| crystal | system | functional | remark | result |
|---|---|---|---|---|
| amorphous HfO2 with 6.7×10¹⁴ F atoms/cm² | reaction HfCl3* + F* + HCl(g) → HfCl4* + HF(g) at a top Hf atom (originally bonded to 5 F and 1 O), 1.19 nm² slab cell | RPBE//r2SCAN+rVV10 | not checked against measurements; a state may be metastable; one patch of a glass that a learned potential made; the surface is metastable, as it has a lower form | reaction energy of the ligand's uptake 0.25 eV |
| the reaction IrCp(CO)2(g) + SiHCl3(g) + 3/2 H2(g) → IrSi(s) + CpH(g) + 2 CO(g) + 3 HCl(g) | - | ωB97M-V with measured sublimation enthalpies and rev-vdW-DF2's formation energy of the solid | this method missed its lab check | reaction enthalpy at 298 K 1.67 eV |
| ZrO2, orthorhombic Pbca, antipolar, V_O site fraction 1.56%, uncompensated | Zr32O63 periodic cell, no epitaxial constraint, relaxed lattice | r2SCAN+rVV10 | not checked against measurements | calculated band gap (counting any defect levels) 1.67 eV |
| a-InGaZnO (In:Ga:Zn = 1:2:1) | O atom (bonded to 1 In and 3 Zn; 2.80 Å from the defect) at interstitial H (charge +1; as a hydroxyl; nearest metals Ga at 2.4 Å, Ga at 2.4 Å, Zn at 2.4 Å, Ga at 2.7 Å and Zn at 2.9 Å) | r²SCAN | such values missed their lab check; a learned potential made the glass | quadrupole coupling C_Q of ¹⁷O 1.36 MHz; field-gradient asymmetry η 0.19 |